Simulation summary

r2SCAN+rVV10 gives the dimerized Ge(100)-(2×1) surface with one H per dimer atom, after 1.6 O/nm² are adsorbed (cell area 1.28 nm²) (remark: a rebuilt layer, which a real surface needn't reach; this method missed its lab check on level shifts) a VBM of the upper half of the slab vs. vacuum of -4.94 eV and a conduction band minimum of the slab's upper half relative to vacuum of -3.44 eV.